We ran phonons alone in r2SCAN, at 300 K on TiNb2 (P-3m1) and found that its electron mean free path λ at 300 K (r2SCAN) is 1.6 nm. We ran phonons alone in r2SCAN, at 300 K on ScBe6C4 (R-3m) and found that its electron mean free path λ at 300 K (r2SCAN) is 15.8 nm. We ran phonons alone in r2SCAN, at 300 K on Sc3Zn2Al6Ge (Pmmm) and found that its electron mean free path λ at 300 K (r2SCAN) is 13.9 nm. We ran phonons alone in r2SCAN, at 300 K on Ni3PtZn4 (P4/mmm) and found that its electron mean free path λ at 300 K (r2SCAN) is 28.0 nm. When epsilon-Cu3Sn (Pmmn) is calculated with phonons alone in r2SCAN, at 300 K, the electron mean free path λ at 300 K (r2SCAN) is 16.5 nm. When DyCu2Al3 (P6/mmm) is calculated with phonons alone in r2SCAN, at 300 K, the electron mean free path λ at 300 K (r2SCAN) is 14.0 nm. When Ti3Fe2Ru (P-3m1) is calculated with phonons alone in r2SCAN, at 300 K, the electron mean free path λ at 300 K (r2SCAN) is 35.8 nm. We ran phonons alone in r2SCAN, at 300 K on SmNiGe3 (Cmmm) and found that its electron mean free path λ at 300 K (r2SCAN) is 8.0 nm. We ran phonons alone in r2SCAN, at 300 K on Hf2TiSnB4 (P-6m2) and found that its electron mean free path λ at 300 K (r2SCAN) is 24.9 nm. When Sc3CuAl7Ge (Pmmm) is calculated with phonons alone in r2SCAN, at 300 K, the electron mean free path λ at 300 K (r2SCAN) is 13.0 nm. We ran phonons alone in r2SCAN, at 300 K on ScZr4B4C3 (P-3m1) and found that its electron mean free path λ at 300 K (r2SCAN) is 21.3 nm. When SmLu2Bi3 (P-3m1) is calculated with phonons alone in r2SCAN, at 300 K, the electron mean free path λ at 300 K (r2SCAN) is 29.8 nm.